First-principles data

[PBEsol ΔSCF on r2SCAN+rVV10 geometries] Cu(111) (clean surface), surface Cu atom (bonded to 9 Cu, and to Mo of the adsorbate; 0.1 Å below the adsorbate-free surface's top heavy atom; one of 2 alike) beside the adsorbed product of the step MoO2Cl* → MoO2* + Cl* (earlier: MoO2Cl2 dissociates at its bond to Cl), surface coverage 1.14 nm⁻² (remark: its lab check passed, but had no case like this; the product may have lower forms): core-level Cu 2p3/2 binding energy (from the Fermi level, calibrated to one measured line) = 932.95 eV, core-level Cu 2p3/2 binding-energy shift (relative to the substrate's own line) = 0.14 eV